crystal	space group	system	theory	remark	result
SiSn	F-43m	-	PET-OMAD-S (machine-learned potential)	-	highest Γ-point phonon frequency of the simulation cell 346.8 cm-1
Al2NP	No. 156	(11-20)-oriented surface, 7.0 Å thick layer	PBE	-	electron affinity (EA) 3.80 eV
SnGeSi	No. 156	(11-20)-oriented surface, film thickness: 4.2 Å, termination: H	r2SCAN	doubtful: it includes the strain energy of another functional's geometry	surface energy referenced to the bulk and molecular H2 0.258 J m-2
cubic perovskite cesium lead fluoride	-	-	PBEsol	-	shear modulus (VRH average) 19.06 GPa; E_VRH 50.57 GPa; elastic stiffness c11 103.2 GPa; elastic stiffness c12 21.22 GPa; elastic stiffness c44 10.77 GPa; Poisson's ratio (Voigt–Reuss–Hill average) 0.326